formula & case & functional & remark & result \\
\hline
gas-phase dissociative ionization e⁻ + BMe2(Me-amd) → BMe2 + Me-amd⁺ (rearranged) + 2 e⁻ & Me-amd: N,N'-dimethylacetamidinato & r²SCAN-D4//ωB97X-D3(BJ) & not checked against measurements & thermochemical threshold Eth(0 K) 13.02 eV \\
gaseous V(SiH3)3 & name: tris(silyl)vanadium & ωB97M-V//ωB97X-D3(BJ) & not checked against measurements & adiabatic electron affinity (rearranged anion) 2.74 eV \\
TiSi₂O₆ with an amorphous structure & one Ar atom, at one cell's lowest site, centred 3.08 Å from the nearest atom of the undisturbed glass, closest contact Ar to O 3.13 Å & rev-vdW-DF2 on r²SCAN+rVV10 geometries & not checked against measurements; a learned potential made the glass & incorporation energy E_inc (free-gas reference, negative means bound) -0.20 eV \\
*CH₃C(CH₂)NH₂ → *CH₃C(CH)NH₂ + *H on the Co/Si-terminated CoSi₂(110) facet & - & r²SCAN+rVV10//rev-vdW-DF2 & not checked against measurements & reaction energy for separately adsorbed reactants and products -0.08 eV \\
pristine (1̄11) facet of m-HfO₂ & intact adsorbed Ta(NMe2)5, coverage 0.76 per nm² & r²SCAN on r²SCAN+rVV10 geometries & partly dissociated, with a bond stretched by over 18% & vacuum level with the adsorbate relative to that of the adsorbate-free surface -1.01 eV \\
initially unpassivated rhodium (111) surface with chlorine adsorbed to an areal density of 4.0 atoms/nm² & removal of one surface atom as RhCl3(g), 0.75 nm² cell & rev-vdW-DF2//r²SCAN+rVV10 & not checked against measurements; an upper bound; its electronic state is in doubt; r2SCAN+rVV10's magnetism here may be an artefact & lowest removal energy found among the sites, with any ligands supplied by the surface 7.81 eV \\
O interstitial near the Al₂O₃/4H-SiC(0001) interface & 0.4 Å into the amorphous Al2O3 from interface 2, the C face, (000-1), of 4H-SiC against Al2O3, bonded to 1 C + 2 Si at charge +2, bonded to 1 Al + 1 C at charge -2 & TASK & one site in one model; one charge is only metastable; its depth differs with its charge; the same calculation in HSE06 missed its lab check & thermodynamic charge-state transition energy (+2/0) measured from the valence band top of 4H-SiC -0.12 eV \\
amorphous In-Ga-Zn-O (In:Ga:Zn = 1:3:6) & O atom (bonded to 1 In, 1 Ga and 1 Zn; 3.33 Å from the defect) at an O vacancy holding two H (charge +2; as one H on metal and a hydroxyl; the missing O was bonded to 3 In and 1 Zn; nearest metals In at 2.2 Å, In at 2.4 Å, Zn at 2.5 Å, In at 3.1 Å and In at 3.2 Å) & r²SCAN & such values missed their lab check; a learned potential made the glass & NQCC C_Q for ¹⁷O 5.06 MHz; quadrupolar asymmetry 0.67 \\
reaction Ru(Me-amd)2(CO)2* → Ru(CH3NC(CH3)NCH2)(Me-amd)(CO)2* + H* on Ru(0001) precovered with 5.0 CH3 per nm² & 1.59 nm² cell, Me-amd: N,N'-dimethylacetamidinate & r²SCAN+rVV10//rev-vdW-DF2 & the same calculation in rev-vdW-DF2 missed its lab check on clean surfaces' barriers & reaction barrier measured from the adsorbed reactant 0.61 eV \\
anatase TiO₂(101) fluorinated to 5.2 terminal and 5.2 bridging F per nm² & C atom (bonded to 3 H and C; C-C 1.49 Å) of intact adsorbed acetylacetone (enol), coverage 0.86 per nm² & HSE06 ΔSCF on r²SCAN+rVV10 geometries & not checked against measurements; a bond of the surface opens & C 1s CLS (zero at C attached to 3 H and C in gas-phase acacH, with a heavy-atom bond length of 1.50 Å) 0.77 eV \\
H/4H-SiC(112̄0) at 7.5 H per nm², starting from the bare surface & 1.07 nm² cell & r²SCAN+rVV10 & from a provisional projection & avg. ICOHP (Si–C back bonds, intact), before modification, surface Si binding 1 added H -8.50 eV; ⟨ICOHP⟩ of intact Si–C backbonds, after modification, surface Si with 1 added H -7.03 eV \\
the aqueous cleavage of the Mo-O bond of MoO2(OH)-OMoO2OH (a cluster model of MoO3) by H2O2 (keeping its O-O bond) & 3 further explicit waters, etchant at 1 mol/L, a path on which the metal first binds the new group & ωB97M-V/SMD//B3LYP-D4 & this method missed its lab check; includes the metal's uptake of water; the metal may hold too few waters; forms with a further bridge, which can be much lower, were left out & Gibbs free energy of the third intermediate (bond intact, new non-water ligand on the metal) relative to the separated reactants at 25 °C 0.0 kJ mol⁻¹; relative Gibbs energy of TS4 (Mo-O bond breaking, 25 °C, separated reactants set to zero) 36.3 kJ mol⁻¹; relative Gibbs energy of the post-reaction complex (25 °C, separated reactants as zero) 4.0 kJ mol⁻¹ \\
clean β-Ga₂O₃(010) surface & surface Ga atom (bonded to 3 O, and to Cl of the adsorbate; 0.1 Å below the adsorbate-free surface's top heavy atom) beside reacted Cl2 (split into Cl (on O) and Cl (on Ga)), coverage 0.73 per nm² & HSE06 ΔSCF on r²SCAN+rVV10 geometries & its lab check passed, but had no case like this; the surface is metastable, as it has a lower form; other products may be lower & ΔEB(Ga 2p3/2) relative to the substrate line 0.20 eV \\
amorphous In-Zn-O with In:Zn = 1:5 & Zn atom (neighbours O at 1.94, 1.97 and 1.97 Å; H at 1.69 Å; nearest metal Zn at 2.90 Å; 1.69 Å from the defect) at two interstitial H from a split H2 (charge 0; as one H on metal and a hydroxyl; the metals nearest to either H are Zn at 1.7 Å, Zn at 1.7 Å, Zn at 2.3 Å, Zn at 2.4 Å and Zn at 2.6 Å) & r²SCAN ΔSCF & not checked against measurements; a learned potential made the glass & Zn 2p core-level shift (CLS) from the mean Zn binding energy in the pristine film 0.12 eV \\
atomic H on the Mo/Si-terminated tetragonal MoSi2(110) surface & the most weakly bound atom of an adsorbed layer of 9.3 H atoms/nm² (5 per cell), with the others left on the surface, most stable site & rev-vdW-DF2 & metastable, as a structure with two adatoms bonded lies lower & height of the hydrogen atom over the uppermost atoms of the pristine surface 1.19 Å; d_min(H–Si) 1.79 Å; d_min(H–Mo) 1.82 Å; distance between H and its nearest H neighbour 2.05 Å; shortest distance from this hydrogen atom to another hydrogen atom of the layer 2.05 Å; net Bader charge of H -0.43 e \\
amorphous In-Ga-O with In:Ga = 1:1 & 11 O atoms (those within 4 Å of the defect) at an O vacancy (charge +2; the missing O was bonded to 2 In and 1 Ga; nearest metals In at 1.9 Å, In at 2.3 Å, Ga at 2.6 Å, Ga at 3.1 Å and In at 3.2 Å) & r²SCAN & not checked against measurements; a learned potential made the glass; without the cell's charged background, about 0.2 eV higher per unit of positive charge & site-averaged initial-state O 1s CLBE shift relative to the same sites without the defect 0.14 eV \\